DFT results

HSE06+D3 gives 2H-CrS2 in P63/mmc a computed band gap of 1.02 eV. DFT (r2SCAN) predicts that Na2CrO2 in P-3m1, No. 164 has a magnetic moment of 0.00 μB per atom. DFT (r2SCAN) gives the (001) surface of stannite Ag2ZnSnS4 an ionization energy of 5.29 eV. r2SCAN+rVV10, from the optical spectrum gives LaMnTe4 in P4/nmm, No. 129 a plasma energy of the free electrons of 4.75 eV.